First-principles data

compound & space group & case & method & remark & result \\
\hline
TiI4 adsorbed on fluorinated monoclinic HfO2(-111), with 18.3 F per nm² & - & coverage 0.76 per nm², intact & ωB97M-V//r2SCAN+rVV10 & not checked against measurements; the surface is metastable, as it has a lower form; a bond of the surface opens & adsorption energy, defined as E(adsorbate/surface) − E(surface) − E(free adsorbate) -0.78 eV \\
O substitutional at the Sn site of freestanding single-layer SnO & - & - & rev-vdW-DF2 & - & charge state with the lowest formation energy at midgap E$_F$ -1 e \\
an interstitial O2 molecule in amorphous In-Ga oxide (In:Ga = 1:5) & - & at a site beside a void where it rests at charge 0 as a triplet O2 molecule, with O bonded to no metal, and O bonded to no metal & HISS & a learned potential made the glass; not checked against measurements, and a related check on crystals missed; one site in one model & effective Hubbard correlation energy U of the defect 0.40 eV \\
bare RuAl(110) & - & C atom (in CF; bonded to F, and to Ru of the surface) of reacted CF3 (split into CF (on Ru) and 2 × F (on Al and Ru)), coverage 1.00 per nm² & PBEsol ΔSCF on r2SCAN+rVV10 geometries & its lab check passed, but had no case like this; other products may be lower & E$_B$(C 1s) (E$_F$ = 0, calibrated to one experimental line) 286.06 eV \\
oxygen vacancy with 2 incorporated hydrogen atoms near the interface of amorphous Al$_2$O$_3$ on amorphous InGaZnO$_4$ & - & 6.4 Å into the a-InGaZnO$_4$ from interface 1 & TASK & one site in one model; the glass itself may hold the carrier; the passivant doesn't stay bonded at the defect; includes a wider rearrangement of the stack; its depth differs with its charge; the same calculation in HSE06 missed its lab check & thermodynamic transition level ε(+4/+2) relative to the valence band maximum of amorphous InGaZnO$_4$ 1.78 eV \\
Mo(110)-(2×1)-O (θ = 1/2, 3-fold hollow sites) & - & surface Mo atom (bonded to 2 O and 10 Mo, and to O of the adsorbate; 1.1 Å below the adsorbate-free surface's top heavy atom) beside intact adsorbed EtCOOH, areal coverage of 0.89 per square nanometer & r2SCAN on r2SCAN+rVV10 geometries & - & Bader effective charge of molybdenum in the ground state 0.76 e; Bader charge of Mo with the core hole (hole charge included) 0.30 e \\
CNC adsorbed on Co(0001) & - & - & optB88-vdW//rev-vdW-DF2 & the same calculation in rev-vdW-DF2 missed its lab check & formation energy relative to CH$_4$(g), NH$_3$(g) and H$_2$(g) 4.44 eV \\
In in place of one Si atom 1.4 Å below the Si-terminated MnP-type RhSi(011) surface & - & axes b < a < c, In relaxes off the site & RPBE on rescaled rev-vdW-DF2 geometries & the same calculation in rev-vdW-DF2 missed its lab check on pure metals & energy change on replacing one silicon atom with indium drawn from gaseous InH$_3$ less 3/2 H$_2$, the removed atom going to solid silicon -0.09 eV; energy of segregation from the corresponding site 4.2 Å deep to this site (negative if favorable) -0.52 eV \\
amorphous SiO2 with 4.1 OH per nm² & - & band of the skeletal bend at CH bonded to two C (mixed with the skeletal bend at C bonded to two C and Si; the 3rd highest in wavenumber of 3 such; one mode per cell) at the reacting site after the step O-H* + SiPh(OMe)3 → O-SiPh(OMe)2* + MeOH, 1.5 nm² cell & DFT (PBEsol) & such values missed their lab check in r2SCAN+rVV10; one small patch, and a learned potential made the glass; the product may have lower forms & harmonic frequency 383 cm-1 \\
bare W(110) & - & reaction [S]* + SiH2I2 → I* + [S]SiH2I* at a full inhibitor layer of butanethiol (bound by BuSH → C4H9* + S* + ½ H2; 2.7 per nm²), 1.48 nm² cell, gas at 10 Pa & transition-state theory on optB88-vdW//r2SCAN+rVV10 & not checked against measurements; the product can fall back, so it assumes a further step that takes 1 s; with estimated vibrations & log10(net TOF / s⁻¹) at 250 °C, without competing reactions -9.1; log10(net TOF / s⁻¹) at 400 °C, without competing reactions -10.1; log10(net TOF / s⁻¹) at 550 °C, without competing reactions -10.7 \\
NiSi & Pnma, no. 62 & vacancy-assisted lithium migration, Si-substitutional, in a pair with V_Si, axes chosen so that c > a > b, rich limits at Δμ$_i$ = 0 or zero vacancy formation energy, whichever is reached first, without other compounds & DFT (r2SCAN) & this method missed its lab check; diffusion in real samples may be far faster & activation energy of diffusion with equilibrium vacancies, Ni-rich 1.99 eV; activation energy of diffusion with equilibrium vacancies, Si-rich 2.94 eV \\
tetragonal (P42/nmc) Hf0.5Zr0.5O2 with uncompensated vacancies on 1.56% of the O sites & - & clamped to the polar phase's (001) plane at 0% biaxial strain, in its own lowest orientation, one quasi-random Hf16Zr16O63 cell & r2SCAN+rVV10 & - & average Bader charge of Hf 2.74 e; average Bader charge of Zr 2.62 e; average Bader charge of O -1.36 e \\
gas-phase dissociative electron attachment e⁻ + MoEtCl → MoEt⁻ + Cl & - & - & ωB97M-V//ωB97X-D3(BJ) & not checked against measurements & thermochemical threshold E$_{th}$(0 K) 3.91 eV \\
gas-phase dissociative ionization e⁻ + TiCpCl2 → TiCpCl⁺ + Cl + 2 e⁻ & - & - & ωB97M-V//ωB97X-D3(BJ) & not checked against measurements & thermochemical threshold E$_{th}$(0 K) 11.17 eV \\
bare Cu(111) & - & ordered monolayer of the carboxylic acid C3H6O2 (R-COOH → RCOO* + ½ H2, R = ethyl), 4.55 molecules per nm², 1 per cell & optB88-vdW on rev-vdW-DF2 geometries & not checked against measurements & energy change per molecule on reaction of the gas with the uncoated surface (negative if energy is released) -0.93 eV \\
a-InZnO (In:Zn = 1:3) & - & Zn atom (bonded to 4 O at 1.95 to 2.03 Å), non-defective cell, melt-quench realization 4 & r2SCAN with semicore states & such values missed their lab check; a learned potential made the glass & C_Q(⁶⁷Zn) 25.1 MHz \\
magnesium- and silicon-codoped wurtzite GaN, with 25% and 25% of cation sites occupied, respectively & - & relaxed lattice parameters and positions (zero stress), one Ga$_{24}$Mg$_{12}$Si$_{12}$N$_{48}$ SQS, no configurational averaging & r2SCAN+rVV10 & this method missed its lab check & basal-plane high-frequency permittivity ε$_∞$,11, 3 ∥ c 4.84; high-frequency dielectric constant parallel to the c axis 4.99 \\
the gas-phase ion-pair formation e⁻ + SiH(OEt) → Si(OEt)⁺ + H⁻ + e⁻ & - & - & r2SCAN-D4//ωB97X-D3(BJ) & not checked against measurements & thermochemical threshold E$_{th}$(0 K) 8.60 eV \\
amorphous Ga-Zn oxide (Ga:Zn = 1:5) & - & H atom (neighbours Zn at 1.68 Å (which has 3 O), Zn at 1.83 Å (4 O); nearest O at 2.45 and 2.61 Å) at interstitial H (charge 0; as H on metal; nearest metals Zn at 1.7 Å, Zn at 1.8 Å, Zn at 3.0 Å, Zn at 3.1 Å and Zn at 3.3 Å) & HSE06 on r2SCAN geometries & a learned potential made the glass; this form is never the stable one in HSE06 & local s spin magnetization inside the PAW sphere 0.171 electrons \\
cyclo-CH(O)CH$_2$CH$_2$CHCHCH adsorbed on Ru(10$\bar{1}$5) & - & - & rev-vdW-DF2 & this method missed its lab check & formation energy relative to H$_2$O(g), CH$_4$(g) and H$_2$(g) 4.05 eV \\
the gas-phase ion-pair formation e⁻ + Mo(NtBu)(NMe2) → Mo(NtBu)⁺ + NMe2⁻ + e⁻ & - & - & r2SCAN-D4//ωB97X-D3(BJ) & not checked against measurements & thermochemical threshold E$_{th}$(0 K) 8.93 eV \\
amorphous Si$_{36}$N$_{22}$C$_{28}$H$_{54}$ (SiCN:H, [H] = 39 at.%) & - & reaction Si-H + NH3 → Si-NH2 + H2 of one molecule with one Si-H bond, cleavage of one 1.5 Å bond chosen for a low-lying transition state, between an attacked Si bonded to 2 H, 1 N and 1 C and a leaving H bonded to 1 Si & transition-state theory on r2SCAN+rVV10 & not checked against measurements; the glass is a bond-switching model; the highest of 2 saddles; no tunnelling or back reaction & log10 prefactor (s⁻¹, incl. ZPE term, 25 °C) 10.8; log10 of the reaction rate constant k in s⁻¹ at 400 °C, starting from the molecular precursor state beside the bond 1.1; log10 per-bond rate (s⁻¹, equilibrated with 1 bar of gas, 400 °C) -1.8; log10 prefactor (s⁻¹, incl. ZPE term, 400 °C) 10.4; log10 of the reaction rate constant k in s⁻¹ at 900 °C, starting from the molecular precursor state beside the bond 4.9; log10 per-bond rate (s⁻¹, equilibrated with 1 bar of gas, 900 °C) 1.1 \\
ZnS & P6$_3$mc, no. 186 & prism-plane stacking fault with (11$\bar{2}$0) fault plane, R = 1/2[1$\bar{1}$01] & LDA on r2SCAN geometries & not checked against measurements & fault energy per unit area 418 mJ/m² \\
c-BAs & - & H$_{As}$, charge q = 0, with off-site relaxation of H & PBEsol (partly with r2SCAN force constants) + T-matrix and Boltzmann transport & the same calculation in r2SCAN missed its lab check; from a small supercell, whose images affect the defect strongly & lattice contribution to the thermal conductivity at 300 K with 1 × 10¹⁷ defects per cm³ 1220 W m⁻¹ K⁻¹; lattice thermal conductivity (LTC) with 1 × 10^18 defects/cm^3 at T = 300 K 958 W m⁻¹ K⁻¹; κ$_L$ at 300 K with 1 × 10¹⁹ defects/cm³ 364 W m⁻¹ K⁻¹; lattice contribution to the thermal conductivity at 300 K with 1 × 10²⁰ defects per cm³ 98.5 W m⁻¹ K⁻¹ \\
gas-phase silylation reaction WCl$_5$ + SiH$_4$ → W(SiH$_3$)Cl$_4$ + HCl & - & - & CCSD(T)//ωB97X-D3(BJ) & not checked against measurements; strong spin-orbit coupling is left out & 298 K reaction enthalpy 68.7 kJ mol⁻¹ \\
Si & - & O$_{i}$-V$_{Si}$ complex, most favourable atomic arrangement for each defect charge & hybrid DFT (HSE06) & - & formation energy relative to the unstrained crystal at +1.5% hydrostatic volume strain, charge +1, Fermi energy at the valence band edge 36 meV; change in defect formation energy at +1% strain under uniaxial stress along [110] for charge state +1, most favorable orientation, Fermi level at the VBM 19 meV \\
zinc-blende Si$_{0.5}$Ge$_{0.5}$ & F$\bar{4}$3m, no. 216 & H$_{i}$-V$_{Si}$ complex, an ordered alloy, charge -2, spin 1/2, about Cs symmetry, nucleus: H with 1 Ge at 1.54 Å, part of the defect, 2.69 Å from the atom with the most spin & hybrid DFT (HSE06) & - & isotropic hyperfine constant a of the ¹H nucleus -0.88 MHz; ¹H anisotropic hyperfine constant b (A∥ = a + 2b) -1.81 MHz; N↑ − N↓ in the atom's Voronoi cell 0.033 electrons \\
MoP & P$\bar{6}$m2, no. 187 & suspended (10$\bar{1}$0)-oriented film, 0.84 nm in thickness,, 6-atomic-layer slab, asymmetrically terminated, topmost layer P & DFT (r2SCAN) & this method missed its lab check on elements' work functions & average work function of the top and bottom surfaces 4.74 eV \\
intermediate of the gas-phase reaction Al(CH3CH(CH3)O)(CH3)2 + SiH(OSiH3)3 → Al(Si(OSiH3)3)(CH3)2 + CH3CH(CH3)OH & - & singlet, whose only reacting bonds are the old Al-O and the new H-O; second reactant: a molecular model of a hydride; surface modeled: silica & r2SCAN-D4//ωB97X-D3(BJ) & not checked against measurements & relative enthalpy at 298 K (vs. separated reactants) 78.9 kJ mol⁻¹ \\
Ga-O bond breaking by HF(aq) plus H$_3$O⁺(aq) in Ga$_2$O$_3$ modeled as a Ga(OH)$_2$(H$_2$O)-OGa(OH)$_2$(H$_2$O) cluster & - & via initial addition of the incoming ligand to the metal, 1 M etchant as a preformed complex, 3 added explicit waters & PBE0-D3(BJ)/SMD//B3LYP-D4 & this method missed its lab check; the metal has fewer neighbors than in many solids, so may react far more easily than its film; the metal may hold too few waters; ωB97M-V's barriers on metals are below measured ones; forms with a further bridge, which can be much lower, were left out & free energy of activation ΔG$_{act}$ (25 °C, max. rise from reactants or any prior minimum) 46.2 kJ mol⁻¹; lg(k/s⁻¹) per bond from Eyring theory at 25 °C and c(preassociated etchant) = 1 mol/L 4.7 \\
V_O with added H near the a-Al$_2$O$_3$/a-In$_3$GaZn$_2$O$_8$ interface & - & 2.6 Å into the a-In$_3$GaZn$_2$O$_8$ from interface 1 & HISS & one site in one model; a metastable level in HSE06; the passivant doesn't stay bonded at the defect; the same calculation in HSE06 missed its lab check & thermodynamic transition level ε(+2/+1) relative to the valence band maximum of amorphous In$_3$GaZn$_2$O$_8$ 2.01 eV \\
monolayer WSe$_2$ capped with one layer of H-MoSTe (inner S, central Mo, outer Te) in the AbA CbC arrangement & - & stacking order: bottom → top, anions: uppercase, in-plane lattices: strained to match & r2SCAN+rVV10 & not checked against measurements & total energy relative to the AbA BaB configuration 10.82 meV per unit cell; d$_{int}$ (distance between the layers' facing atomic planes) 3.169 Å; electrostatic potential offset between vacuum plateaus (top minus bottom) 1383.4 mV; wavenumber of the rigid-layer shear mode 13.6 cm-1; out-of-plane rigid-layer mode frequency 25.5 cm-1; net electron gain of the top layer from the bottom layer 4.65 ×10¹² cm⁻² \\